Computed values

Calculations on a (110)-oriented surface of pseudobrookite CoTi<sub>2</sub>O<sub>5</sub> (on: cation) with r2SCAN+U yield an energy change upon H<sub>2</sub>O adsorption on a metal or metalloid ion of -0.93 eV, an energy change upon NH<sub>3</sub> adsorption on a metal or metalloid ion of -1.09 eV and a ΔΔE_ads(H<sub>2</sub>O − NH<sub>3</sub>) at a metal/metalloid ion site of 0.15 eV.
With r2SCAN+U, we obtain for a (111)-oriented surface of Tl<sub>2</sub>Fe<sub>2</sub>HfMo<sub>6</sub>O<sub>24</sub> in P-1, No. 2 an energy change upon H<sub>2</sub>O adsorption on a metal or metalloid ion of -1.21 eV, an energy change upon CO adsorption on a metal or metalloid ion of -0.53 eV and a ΔΔE_ads(CO − H<sub>2</sub>O) at a metal/metalloid ion site of 0.68 eV.
Calculations on a (1-10)-oriented surface of Zr<sub>3</sub>SnO<sub>8</sub> in P1, No. 1 (on: cation) with r2SCAN meta-GGA (remark: with the H2O split) yield an energy change upon H<sub>2</sub>O adsorption on a metal or metalloid ion of -1.97 eV.
With r2SCAN+U, we obtain for a (010)-oriented surface of FeVMoO<sub>7</sub> in P-1, No. 2 an energy change upon H<sub>2</sub>O adsorption on a metal or metalloid ion of -0.70 eV, an energy change upon CO adsorption on a metal or metalloid ion of -0.30 eV and a ΔΔE_ads(CO − H<sub>2</sub>O) at a metal/metalloid ion site of 0.41 eV.
Calculations on a (100)-oriented surface of β-AgGaO<sub>2</sub> with r2SCAN meta-GGA (remark: with the H2O split) yield an energy change upon H<sub>2</sub>O adsorption on a metal or metalloid ion of -2.00 eV and a ΔΔE_ads(CO − H<sub>2</sub>O) at a metal/metalloid ion site of 1.18 eV.
With r2SCAN meta-GGA, we obtain for a (001)-oriented surface of tetragonal Sr<sub>2</sub>NiMoO<sub>6</sub> (on: cation) (remark: with the H2O split) an energy change upon H<sub>2</sub>O adsorption on a metal or metalloid ion of -2.06 eV and a ΔΔE_ads(H<sub>2</sub>O − NH<sub>3</sub>) at a metal/metalloid ion site of -0.91 eV.